DFT results

| Formula | Symmetry | Theory | ΔH<sub>f</sub> [eV per atom] |
|---|---|---|---|
| YMo<sub>4</sub>Fe<sub>8</sub> | I4/mmm | DFT (r2SCAN) | 0.07 |
| Cu2Ge2Te3 | P21 | r2SCAN+rVV10 | -0.06 |
| YZn<sub>4</sub>Ge<sub>2</sub> | R-3m | DFT (r2SCAN) | -0.17 |
| Ho<sub>2</sub>Cr<sub>2</sub>O<sub>7</sub> | I4<sub>1</sub>/a | r2SCAN+U | -2.99 |
| LaTiAg<sub>6</sub> | C2/m | DFT (r2SCAN) | -0.12 |
| CrCoIrPdPtZn<sub>3</sub> | P4mm | DFT (r2SCAN) | -0.34 |
| SrBi<sub>2</sub>NiSe<sub>5</sub> | Pnma | DFT (r2SCAN) | -0.79 |
| RbTlGe2Te3 | P213 | r2SCAN+rVV10 | -0.32 |
| MnCo<sub>3</sub> | P6<sub>3</sub>/mmc | DFT (PBEsol) | 0.03 |
| Fe<sub>2</sub>Ni<sub>4</sub>H | Cmmm | DFT (r2SCAN) | -0.06 |
| Sn3O5 | P21/c | r2SCAN+rVV10 | -1.82 |
| Sc2Te2Se | C2/m | r2SCAN+rVV10 | -1.60 |